First-principles data

Task: estimate the HSE06 result for Ag3RhBr2F6 [#12].
Answer: maximum absolute local magnetic moment on Rh (atomic-sphere integration) 0.56 μB, maximum absolute local magnetic moment on Ag (atomic-sphere integration) 0.28 μB and maximum absolute local magnetic moment on Br (atomic-sphere integration) 0.15 μB

Task: estimate the HSE06 result for CeU3O8 [Cmmm].
Answer: maximum absolute local magnetic moment on U (atomic-sphere integration) 1.70 μB and maximum absolute local magnetic moment on Ce (atomic-sphere integration) 0.92 μB